DFT results

B13C2 (R-3m), In substituting for B (next to 2 C), 1 in 26; PBEsol; electronic DOS in a window of about ±0.4 eV centered on the Fermi energy 0.124 states/eV per atom
Hf2AgCu (P4mm, No. 99), neutral B(i) defect, 32-atom host supercell; PBEsol; electronic DOS in a window of about ±0.4 eV centered on the Fermi energy 0.479 states/eV per atom
BaNi4O8 (R-3m, No. 166), Co(Ni) defect (site 1 of 2), 6.25% Co doping; MS-PBEl; electronic DOS in a window of about ±0.4 eV centered on the Fermi energy 0.466 states/eV per atom; degree of spin polarisation around EF 82.89 %; net magnetic moment of the simulation cell (spin only) 7 μ_B; maximum spin magnetic moment on a single atom 1.069 μ_B
Zr4RhGa (I422), neutral O interstitial, 24-atom cell; PBEsol; electronic DOS in a window of about ±0.4 eV centered on the Fermi energy 1.012 states/eV per atom
Re3As7 (Im-3m); OFR2; electronic DOS in a window of about ±0.4 eV centered on the Fermi energy 0.478 states/eV per atom
KNaPtAs2 (Cmcm); PBEsol; electronic DOS in a window of about ±0.4 eV centered on the Fermi energy 0.190 states/eV per atom
HfNb2B4 (Immm), neutral O interstitial, 35-atom cell; r2SCAN+D3(BJ)-ATM; electronic DOS in a window of about ±0.4 eV centered on the Fermi energy 0.183 states/eV per atom
La5Pd2Au (I4/mcm, No. 140), neutral Vac(Au) defect, 32-atom host supercell; PBEsol; electronic DOS in a window of about ±0.4 eV centered on the Fermi energy 1.158 states/eV per atom
Pd2Sn (Pnma), Bi substituting for Sn, 1 in 8; HSE06; electronic DOS in a window of about ±0.4 eV centered on the Fermi energy 0.292 states/eV per atom
antiperovskite Mn4N; r2SCAN+rVV10; electronic DOS in a window of about ±0.4 eV centered on the Fermi energy 0.793 states/eV per atom; degree of spin polarisation around EF -45.74 %; maximum spin magnetic moment on a single atom 3.955 μ_B [lab value: ordered moment 0.9 μB (for Mn, face-centre site)]
W7Mo5 (Cmmm, No. 65), neutral Vac(W) defect (site 3 of 3), 24-atom host supercell; r2SCAN-L; electronic DOS in a window of about ±0.4 eV centered on the Fermi energy 0.599 states/eV per atom
Sc4NS (C2/m, No. 12), Cl(N) defect, 1 out of 6; HSE12s; electronic DOS in a window of about ±0.4 eV centered on the Fermi energy 0.551 states/eV per atom